Computed values

1. Al-site Ru at the commensurate NiAl(110)/TaN(0001) heterointerface, with TaN in the WC structure type and Ta-terminated, preferred site, area per solute 1.51 nm², surface cell ratio 13:20, relative rotation 16.1°, residual TaN strain 1.5% / -0.6%: r2SCAN (remark: an idealized interface, with no sites tried inside the TaN) distance between the ruthenium solute and its closest aluminum neighbor 2.45 Å, distance between the ruthenium solute and its closest tantalum neighbor 2.47 Å, distance between the ruthenium solute and its closest nickel neighbor 2.54 Å, Ru solute charge from Bader analysis -1.25 e, Voronoi volume of the Ru solute 13.8 Å3